DFT results

r2SCAN predicts that NaHgIn(210) [Pnma] has a specific surface energy of 0.5 J/m2.

r2SCAN gives the (001) surface of RbAgPS3 [P21/c] a specific surface energy of 0.2 J/m2.

r2SCAN+rVV10 predicts that CsPrMnTe₃(041) [Cmcm] has a specific surface energy of 0.4 J/m2.

r2SCAN gives DyFe₂Al(101̄1) [P3̄m1] a specific surface energy of 1.6 J/m2.

r2SCAN+rVV10 gives the (110) surface of maslovite (BiPtTe) a specific surface energy of 0.8 J/m2.

r2SCAN gives Cu₅Au₄Al(011̄) [P1̄] a specific surface energy of 1.2 J/m2.

r2SCAN predicts that the (311) surface of Ba₂HoNbO₆ (barium holmium niobate) [Fm3̄m] has a specific surface energy of 1.3 J/m2.

r2SCAN gives Ca₂VN₃(101̄) [C2/c] a specific surface energy of 1.2 J/m2.

r2SCAN predicts that Ag₂ZnSiO₄(011) [Pc] has a specific surface energy of 0.7 J/m2.

r2SCAN predicts that V₈N(210) [P4₂/mnm] has a specific surface energy of 2.9 J/m2.

r2SCAN gives Nb₂Ni₃Ga(112̄3) [P6₃/mmc] a specific surface energy of 2.4 J/m2.

r2SCAN+rVV10 gives Ba₂Ag₂Sn(201) [C2/c] a specific surface energy of 0.7 J/m2.

r2SCAN gives SrBi₃(100) [Pm3̄m] a specific surface energy of 0.4 J/m2.

r2SCAN predicts that α-strontium germanate(101̄) has a specific surface energy of 0.7 J/m2.

r2SCAN+rVV10 gives CsYTe₄(110) [P4/nbm] a specific surface energy of 0.4 J/m2.

r2SCAN+D4 predicts that Sb₄S₃(112̄3) [R3̄m] has a specific surface energy of 0.4 J/m2.